r2SCAN+rVV10 run on La-doped polar orthorhombic ZrO2 (Pca2₁) with La on 6.25% of cation sites and charge-compensating vacancies on 1.56% of O sites, (001) layer under equibiaxial strain of -3%, one Zr30La2O63 special quasi-random cell, domain-wall-free polarization reversal through the tetragonal phase (remark: not checked against measurements; the tetragonal structure is distorted; the reversed state isn't stable) finished: barrier to reach the tetragonal phase = 48.1 meV per formula unit